We ran transition-state theory on r2SCAN+rVV10 on HfCl4 adsorbed on a full inhibitor layer of aniline (bound by aniline → C6H6N* + ½ H2; 3.5 per nm²), less one molecule per cell, on (110) face of tungsten with a half monolayer of atomic oxygen adsorbed in threefold hollow positions (2×1 periodicity) (1.70 nm² cell, gas at 10 Pa) (remark: not checked against measurements; the inhibitors move aside, over an unknown barrier; with estimated vibrations) and found that its log10 of the equilibrium fractional coverage by the intact molecule, ignoring reactions (250 °C) is -5.5.

When the reaction RuCpEt(CO)2 → Ru(C5H5)Et(CO)* + CO* (RuCpEt(CO)2 = dicarbonyl(cyclopentadienyl)(ethyl)ruthenium) at a full inhibitor layer of bis(dimethylamino)dimethylsilane (bound by SiMe2(NMe2)2 → SiC4H12N* + C2H6N*; 1.1 per nm²), less one molecule per cell, on bare TiN(100) (1.78 nm² cell) is calculated with rev-vdW-DF2//r2SCAN+rVV10 (remark: not checked against measurements; an unconfirmed saddle; other bonds change too), the transition-state energy (relative to the separated reactants) is -0.36 eV, the activation barrier (from the adsorbed state) is 0.45 eV and the shift of the transition-state energy by the inhibitor (inhibited less uninhibited surface, each at its best site) is -0.17 eV.

When the reaction CoCp(CO)2 → C7H4CoO2* + H* (by C-H scission; CoCp(CO)2 = dicarbonyl(cyclopentadienyl)cobalt) on bare Mo(110) slab (1.12 nm² cell, gas at 10 Pa) is calculated with transition-state theory on optB88-vdW//r2SCAN+rVV10 (remark: r2SCAN+rVV10 missed its lab check on sticking probabilities; a structure isn't fully relaxed; assumes that the H is carried off; the adsorbed molecule has a nearly broken bond; with estimated vibrations), the log10 of the net rate per site in s⁻¹, ignoring competing reactions (150 °C) is 4.1, the log10 of the net rate per site in s⁻¹, ignoring competing reactions (250 °C) is 4.2, the log10 of the net rate per site in s⁻¹, ignoring competing reactions (350 °C) is 4.2 and the log10 of the net rate per site in s⁻¹, ignoring competing reactions (450 °C) is 4.2.

When H2 adsorbed on methylated amorphous SiO2 (a model of SiOCH), with 2.8 Si-CH3 and 1.4 OH per nm², carrying the product of O-H* + MoCp2H2 → O-MoH2(C5H5)* + CpH (1.45 nm² cell) is calculated with r2SCAN+rVV10 (remark: not checked against measurements; one patch of a glass that a learned potential made; the slab may have a lower form), the molecular adsorption energy (negative if bound) is -0.30 eV.

We ran transition-state theory on optB88-vdW//r2SCAN+rVV10 on the reaction [CHO2]* + Ru(tmm)(CO)3 → [CHO2]Ru(tmm)(CO)2* + CO (Ru(tmm)(CO)3 = tricarbonyl(trimethylenemethane)ruthenium) at a full inhibitor layer of HCOOH (bound by HCOOH → CHO2* + ½ H2; 6.7 per nm²) on bare Cu(111) slab (1.48 nm² cell, gas at 10 Pa) (remark: not checked against measurements; an unconfirmed saddle; with estimated vibrations) and found that its Arrhenius activation energy of the reaction from the adsorbed state (250 °C) is 1.61 eV, its log10 of the rate constant of the reaction from the adsorbed state in s⁻¹ (250 °C) is -2.9, its log10 of the reverse rate constant in s⁻¹ (250 °C) is 6.7 and its log10 of the reaction probability per collision (250 °C) is -15.6.

When the reaction Mo(NtBu)2(NMe2)* + H2 → MoH(NtBu)(NHtBu)(NMe2)* on hydroxylated monoclinic ZrO2(-111), with 4.5 bridging OH per nm², carrying the product of O-H* + Mo(NtBu)2(NMe2)2 → O-Mo(NtBu)2(NMe2)* + HNMe2 (1.33 nm² cell) is calculated with r2SCAN+rVV10 (remark: not checked against measurements), the activation barrier (from the adsorbed state) is 1.70 eV, the transition-state energy (relative to the separated reactants) is 1.61 eV and the reaction energy (from the separated reactants to the adsorbed products) is 0.17 eV.

When the reaction Ru(tmm)(CO)3 → RuC7H6O3* (in which the surface's O-H bond parts; Ru(tmm)(CO)3 = tricarbonyl(trimethylenemethane)ruthenium) at a full inhibitor layer of (dimethylamino)trimethylsilane (bound by SiMe3(NMe2) + H* → SiC3H9* + C2H7N; 2.8 per nm²), less one molecule per cell, on hydroxylated wurtzite ZnO(0001), with 5.6 bridging OH per nm² (1.44 nm² cell, gas at 10 Pa) is calculated with transition-state theory on rev-vdW-DF2//r2SCAN+rVV10 (remark: not checked against measurements; other bonds change too; the polar slab has an unscreened field; with estimated vibrations), the log10 of the reverse rate constant in s⁻¹ (250 °C) is 5.1.

When the reaction [C5H15NSi]* + HfCl4 → [C5H15NSi]·HfCl4 at a full inhibitor layer of (dimethylamino)trimethylsilane (bound by SiMe3(NMe2) → SiMe3(NMe2)*; 0.9 per nm²) on a-Al$_2$O$_3$ surface covered with fluorine at 7.2 atoms/nm² (1.11 nm² cell) is calculated with r2SCAN+rVV10 (remark: not checked against measurements; one patch of a glass that a learned potential made; the slab has a lower form), the transition-state energy (relative to the separated reactants) is 1.15 eV, the activation barrier (from the adsorbed state) is 2.58 eV, the reaction energy (from the separated reactants to the adsorbed products) is 0.24 eV and the reaction energy (from the separated reactants to the separated products) is 1.09 eV.

When the reaction [C2H5O]* + Ru(tmm)(CO)3 → [C2H5O]Ru(tmm)(CO)2* + CO (Ru(tmm)(CO)3 = tricarbonyl(trimethylenemethane)ruthenium) at a full inhibitor layer of ethanol (bound by EtOH + OH* → C2H5O* + H2O; 3.4 per nm²), less one molecule per cell, on amorphous MoO$_3$ surface bearing 4.1 OH groups per square nanometer, a model of the native oxide on Mo metal (1.46 nm² cell, gas at 10 Pa) is calculated with transition-state theory on optB88-vdW//r2SCAN+rVV10 (remark: not checked against measurements; from a constrained structure, not a true saddle; one patch of a glass that a learned potential made; with estimated vibrations), the log10 of the net rate per site in s⁻¹, ignoring competing reactions (150 °C) is -11.9, the log10 of the net rate per site in s⁻¹, ignoring competing reactions (250 °C) is -9.7 and the log10 of the net rate per site in s⁻¹, ignoring competing reactions (350 °C) is -8.1.

We ran transition-state theory on ωB97M-V//r2SCAN+rVV10 on the reaction Ru(cymene)(chd·H)* + H2 → Ru(chd·H)(H2)* + cymene on β-Si3N4(0001) with 6.0 OH and 6.0 NH per nm², carrying the product of O-H* + Ru(cymene)(chd) → O-Ru(cymene)(chd·H)* (1.50 nm² cell, gas at 10 Pa) (remark: not checked against measurements; a lower path may exist; from a constrained structure, not a true saddle; the slab has a lower form; with estimated vibrations) and found that its log10 of the rate constant of the reaction from the adsorbed state in s⁻¹ (250 °C) is -1.7.

We ran transition-state theory on rev-vdW-DF2//r2SCAN+rVV10 on the reaction [C6H6N]* + Ru(tmm)(CO)3 → [C6H6N]Ru(tmm)(CO)2* + CO (Ru(tmm)(CO)3 = tricarbonyl(trimethylenemethane)ruthenium) at a full inhibitor layer of aniline (bound by aniline → C6H6N* + H*; 1.7 per nm²), less one molecule per cell, on bare a-HfO$_2$ (1.19 nm² cell, gas at 10 Pa) (remark: not checked against measurements; an unconfirmed saddle; one patch of a glass that a learned potential made; the reference layer relaxed to a lower form; with estimated vibrations) and found that its log10 of the rate constant of the reaction from the adsorbed state in s⁻¹ (250 °C) is -2.3.

We ran rev-vdW-DF2//r2SCAN+rVV10 on the reaction O-H* + HfCl4 → O-HfCl3* + HCl at a full inhibitor layer of trimethoxy(propyl)silane (bound by Si(nPr)(OMe)3 + H* → SiC5H13O2* + CH4O; 2.0 per nm²) on OH-terminated a-WO$_3$ (4.1 OH/nm²) as a model for tungsten native oxide (1.46 nm² cell) (remark: not checked against measurements; one patch of a glass that a learned potential made) and found that its reaction energy (from the separated reactants to the adsorbed products) is -0.17 eV and its reaction energy (from the separated reactants to the separated products) is 0.07 eV.

When the reaction RuCpEt(CO)2 → RuC7H5O2* + C2H5* (RuCpEt(CO)2 = dicarbonyl(cyclopentadienyl)(ethyl)ruthenium) on amorphous-like RuO$_2$ layer on Ru(0001) with 3.8 surface OH per nm² (modelling Ru's native oxide) (1.57 nm² cell) is calculated with r2SCAN+rVV10 (remark: this method missed its lab check on barriers; one patch of a glass that a learned potential made), the activation barrier (from the adsorbed state) is 1.41 eV and the transition-state energy (relative to the separated reactants) is 0.28 eV.

When the initial uptake of tricarbonyl(trimethylenemethane)ruthenium with no inhibitor on bare Ru(0001) versus β-Si3N4(0001) with 6.0 Si-H and 6.0 NH per nm² (precursor at 10 Pa) is calculated with transition-state theory on rev-vdW-DF2//r2SCAN+rVV10 (no better than guessing on published processes) (remark: this method missed its lab check on sticking probabilities; first steps on ideal surfaces, not a film's selectivity; this approach missed its lab check on selectivity; uptake on H-terminated Si3N4 is rough; uptake on Ru(0001) may be too high), the log10 of the uptake rate on Ru(0001) over that on H-terminated Si3N4 (150 °C) is 20.8, the log10 of the uptake rate on Ru(0001) over that on H-terminated Si3N4 (250 °C) is 17.9 and the log10 of the uptake rate on Ru(0001) over that on H-terminated Si3N4 (350 °C) is 15.9.

We ran r2SCAN+rVV10 on the reaction Si-H* + Ru(dmbd)(CO)3 → Si-Ru(CO)3(dmbd·H)* (Ru(dmbd)(CO)3 = tricarbonyl(2,3-dimethylbutadiene)ruthenium) on Si$_{0.5}$Ge$_{0.5}$(100)-(2×1):H (1 H per dimer atom) (1.22 nm² cell) (remark: one random arrangement of the alloy) and found that its length of the new H-C bond in the product is 1.13 Å and its length of the new Ru-Si bond in the product is 2.52 Å.

When the reaction [C8H17S]* + Hf(NMe2)4 → NMe2* + [C8H17S]Hf(NMe2)3 (Hf(NMe2)4 = tetrakis(dimethylamido)hafnium) at a full inhibitor layer of 1-octanethiol (bound by OctSH → C8H17S* + ½ H2; 5.7 per nm²), less one molecule per cell, on bare Ru(0001) slab (1.57 nm² cell) is calculated with r2SCAN+rVV10 (remark: not checked against measurements; from a constrained structure, not a true saddle; the reference layer relaxed to a lower form), the transition-state energy (relative to the separated reactants) is 3.87 eV and the activation barrier (from the adsorbed state) is 4.49 eV.